Simulation summary

formula  system  method  remark  result
InGaZnO4 (amorphous)  H atom (of a hydroxyl; nearest O at 1.013 and 1.51 Å; its O has Ga at 1.89 Å (which has 5 O), In at 2.09 Å (5 O)) at an O vacancy holding two H (charge +2; as one H on metal and a hydroxyl; the missing O was bonded to 2 In and 1 Zn; nearest metals In at 2.0 Å, In at 2.3 Å, Zn at 2.7 Å, Ga at 3.4 Å and Ga at 3.6 Å)  HSE06 on r²SCAN geometries  such values missed their lab check, which had only other elements; a learned potential made the glass; the structure isn't a minimum in HSE06  electric quadrupole coupling constant C_Q of the ²H nucleus 0.159 MHz; electric field gradient asymmetry parameter 0.07
a-SiO2 slab with 4.1 surface OH per nm²  reaction O-H* + HfCp(NMe2)3 → O-Hf(C5H5)(NMe2)2* + HNMe2 (HfCp(NMe2)3 = (cyclopentadienyl)tris(dimethylamido)hafnium) at a full inhibitor layer of pivalic acid (bound by tBuCOOH + OH* → C5H9O2* + H2O; 2.8 per nm²), 1.45 nm² supercell, gas pressure 10 Pa  transition-state theory on rev-vdW-DF2//r²SCAN+rVV10  not checked against measurements; a spectator ligand has slipped on or left its metal; one patch of a glass that a learned potential made; the slab has a lower form; with estimated vibrations  log10 of net reaction events per site per second at 150 °C, disregarding competing reactions -16.6; log10 of net reaction events per site per second at 250 °C, disregarding competing reactions -14.6; log10 of net reaction events per site per second at 350 °C, disregarding competing reactions -13.2